Calculated properties

1. CaPtCd (Pnma): r2SCAN+rVV10 net spin moment 0.00 μB per atom
2. GaAl2N3 (Cm): HSE06+D3 net spin moment 0.00 μB per atom